* aqueous [RuO2(H2O)4]²⁺, octahedral, triplet: B3LYP-D4/C-PCM with no outer waters d(Ru–O_oxo) 1.698 Å, minimum Ru–O(H2O) bond distance 2.064 Å, longest Ru–OH2 bond length 2.198 Å